compound & space group & theory & remark & excess enthalpy over a mechanical mixture of Immm Ba2LaO3 and Immm Sr2LaO3 [meV/atom] \\
\hline
Ba3SrLa2O6 & C2, No. 5 & HSE & doubtful: it includes the strain energy of another functional's geometry & 4.670 \\